[PET-MAD-S 1.6 (machine-learned potential)] PbZnHg₂S₄ (space group I-42m, tetragonal): E_f = -0.5 eV per atom
[PBEsol] LaAg₄In (space group F-43m, cubic): E_f = -0.3 eV per atom
[LDA] LiCdSeCl (space group R3m, rhombohedral) (remark: doubtful: it includes the strain energy of another functional's geometry): E_f = -1.1 eV per atom
[MACE-MPA-0 (machine-learned potential)] BaSrMgAs₂ (space group Cm, monoclinic): E_f = -1.0 eV per atom
[HSE06] LaLuCu2O2Se2 (space group P4mm): E_f = -2.1 eV per atom
[PET-MAD-S 1.6 (machine-learned potential)] CaTiPt₂Sn (space group I-4m2, tetragonal): E_f = -0.9 eV per atom
[PBEsol] CGe₁₂Si₃ (space group P3m1, trigonal): E_f = 0.2 eV per atom
[r2SCAN+SOC] Ge₃Sn₆C (space group R3m, rhombohedral): E_f = 0.4 eV per atom
[rMS-RPBEl] Pd₅Al₃ (space group Cmmm, orthorhombic) (remark: doubtful: it includes the strain energy of another functional's geometry): E_f = -0.9 eV per atom
[AM05] Zr4GaC2S (space group P-6m2): E_f = -1.1 eV per atom
[AM05] BaMnSO (space group P2₁/m, monoclinic) (remark: doubtful: it includes the strain energy of another functional's geometry): E_f = -1.9 eV per atom
[r²SCAN] KBaAgVSe₄ (space group I-4, tetragonal): E_f = -1.2 eV per atom
[TPSS] Ba₂Bi₂O₂Te₂S (space group C2/m, monoclinic) (remark: doubtful: it includes the strain energy of another functional's geometry): E_f = -1.5 eV per atom
[PBEsol] BaMg₃S₄ (space group P6₃/mmc, hexagonal): E_f = -1.6 eV per atom
[r2SCAN+rVV10] SnB₂ZrS₃O₃ (space group P1, triclinic): E_f = -1.8 eV per atom
[HSE06] HgSbP (space group P3m1, trigonal) (remark: doubtful: it includes the strain energy of another functional's geometry): E_f = 0.1 eV per atom
[OFR2] Ti2Ta (space group Cmcm): E_f = 0.1 eV per atom
[PET-OMat-S (machine-learned potential)] Hf2TaVC4 (space group Cmmm): E_f = -0.7 eV per atom
[BLYP] LaMo₂B₂N (space group I4/mmm, tetragonal) (remark: doubtful: it includes the strain energy of another functional's geometry): E_f = -0.6 eV per atom
[LDA] ordered Cs₀.₅K₀.₅LiSnS₂ (space group Cm, monoclinic) (remark: doubtful: it includes the strain energy of another functional's geometry): E_f = -1.0 eV per atom
[r²SCAN] TiSi₂C₃ (space group P3m1, trigonal): E_f = -0.3 eV per atom
[PET-OMat-S (machine-learned potential)] SrCuPtSn₂ (space group I-4m2, tetragonal): E_f = -0.5 eV per atom
[LDA] RbLi₂F₃ (space group I4/mmm, tetragonal): E_f = -3.1 eV per atom
[rev-vdW-DF2] Cd₅ZnSe₃STe₂ (space group Cm, monoclinic): E_f = -0.5 eV per atom